We ran HSE06 on r2SCAN geometries on SiC (polytype 3C, space group F-43m, dopant Pb, C-site dopant occupancy 6.25%, concentration 3.0×10²¹ cm⁻³) (neutral dopants on a regular lattice, r2SCAN cell of the dopant-free crystal, SOC off) (remark: not checked against measurements; the doped cell is a semimetal; the conduction band edge is ill-defined) and found that its doping-induced shift of the lowest level of the split conduction band edge is -0.924 eV, its spectral weight of the lowest level of the split conduction band edge is 29 %, its dopant-induced shift of the second-lowest CBM sublevel is 0.254 eV and its spectral weight of the second-lowest CBM-derived level is 63 %.